Q: What does LDA give for the ordered HgS0.4Te0.6 (100) surface in I-4m2 (thickness t = 4.4 Å) (remark: doubtful: the cells may differ in a second way, such as a distortion that only some of them made, so their differences needn't come from the stated change)?
A: The electron affinity is 4.5 eV.

Q: What does r2SCAN+rVV10 give for a neutral Pd-on-Fe antisite in TiFePd4 in Cmmm (36-atom cell) (remark: doubtful)?
A: The density of states within about 0.4 eV of the Fermi energy is 0.604 states/eV per atom, the DOS spin polarization near EF is -36.17 %, the total magnetization of the cell is 15.57 μ_B and the highest spin moment of any atom is 3.191 μ_B.

Q: What does PET-OMAD-S (machine-learned potential) give for the (110) surface of B2 ScPt in Pm-3m (9.2 Å film)?
A: The surface energy γ is 1.2 J/m².

Task: estimate the HSE06+D3(BJ) result for a Pb atom occupying an In lattice site (PbIn) (site 6 of 6) in In6Te2Se3S in P3m1 (1 in every 18 substituted) (remark: doubtful: it includes the strain energy of another functional's geometry).
Answer: energy of substitution 1.4 eV

Task: estimate the r²SCAN result for a C atom occupying a N lattice site (CN) (next to 4 Hf and 2 Zr) in ordered Hf1.5Zr0.5N in C2/m (1 in every 12 substituted).
Answer: unit-cell parameter a 11.83 angstrom, length of lattice vector b 3.245 angstrom, lattice parameter c 11.23 angstrom, average of the 6 shortest interatomic distances from the doping site 2.285 angstrom and relative change in volume per atom 0.450 %

Q: What does SevenNet-l3i5 (machine-learned potential) give for the Ir3Ni7 (110) surface in C2/m (thickness t = 10.4 Å)?
A: The surface energy γ is 2.8 J/m².

Q: What does MS-B86bl give for Zn substituting for Mg in Mg3Co4Si4 in I-43m (1 in 12) (remark: doubtful: it includes the strain energy of another functional's geometry)?
A: The energy of substitution is 0.8 eV.

Task: estimate the MS-B86bl result for a Hf atom occupying a Ti lattice site (HfTi) (site 1 of 2) in NbWTi2O8 in Pmmm (1 in every 6 substituted).
Answer: density of states within about 0.4 eV of the Fermi energy 0.508 states/eV per atom

Task: estimate the r²SCAN result for a Sb atom occupying a Se lattice site (SbSe) in a sheet of Nb2WS4Se2 (1 in every 8 substituted).
Answer: density of states within about 0.4 eV of the Fermi energy 0.480 states/eV per atom

Task: estimate the vdW-DF-C09 result for Sr5Sn2 in C2/c.
Answer: density of states within about 0.4 eV of the Fermi energy 0.526 states/eV per atom

Task: estimate the SevenNet-0 (machine-learned potential) result for the Sc2Si3 (100) surface in Fdd2 (thickness t = 6.7 Å).
Answer: surface energy γ 1.1 J/m²

Q: What does r²SCAN give for a neutral Co vacancy (VCo) (next to 4 Co, 6 Cu and 2 Ni) in Co3NiCu4 in Amm2 (supercell of 32 atoms)?
A: The mean radial displacement of the defect's first coordination shell (positive outward) is -0.025 angstrom and the maximum change in position of a host atom is 0.041 angstrom.

Q: What does PET-MAD-S 1.6 (machine-learned potential) give for Mg4YAg in Pmma (remark: without LO-TO splitting)?
A: The highest Γ-point phonon frequency is 296 cm^-1.

Task: estimate the HSE06 result for a neutral C interstitial in Ca2Pd3Au in R-3m (24-atom cell).
Answer: density of states within about 0.4 eV of the Fermi energy 0.286 states/eV per atom

Task: estimate the LDA result for a neutral S vacancy in a sheet of NiTeS (36-atom cell) (remark: doubtful).
Answer: electron work function 4.5 eV

Task: estimate the PBEsol result for BaSr3Pt8Ge2Sb6 in Fmm2.
Answer: heat of formation -0.8 eV/atom

Task: estimate the PBEsol result for VMoSn3Te10 in Cm.
Answer: total magnetic moment per atom 0.1 μB per atom

Task: estimate the r²SCAN result for the (100) surface of Zr6MoRh in I4/mmm (4.6 Å film).
Answer: surface energy γ 1.6 J/m²

Task: estimate the r2SCAN+SOC result for a Bi atom occupying a vanadium lattice site (Bi_V) in vanadium disilicide in P3_212 (1 in every 9 substituted) (remark: doubtful: it includes the strain energy of another functional's geometry).
Answer: energy of substitution 7.9 eV

Task: estimate the MS1 result for a neutral O interstitial (O_i) in TbRuGa3 in Pm-3m (supercell of 30 atoms).
Answer: density of states within about 0.4 eV of the Fermi energy 0.553 states/eV per atom, DOS spin polarization near EF -28.76 %, total magnetization of the cell 35.9 μ_B and highest spin moment of any atom 5.845 μ_B

Task: estimate the r²SCAN result for the (100) surface of DyNi2Ge2 in I4/mmm (4.0 Å film).
Answer: total magnetic moment per atom 1.0 μB per atom

Task: estimate the r²SCAN result for a neutral Cs vacancy (VCs) in CsLaSTe in R3m (relative to the pure elements, supercell of 28 atoms).
Answer: formation energy 3.1 eV

Q: What does optB86b-vdW give for ordered Ta0.5Nb0.5As0.125P0.875 in Cm?
A: The density of states within about 0.4 eV of the Fermi energy is 0.217 states/eV per atom.

Q: What does PBEsol give for a Sb atom occupying a Se lattice site (SbSe) in ordered Cd0.125Zn0.875S0.875Se0.125 in P3m1 (1 in every 4 substituted)?
A: The energy of substitution is 2.1 eV.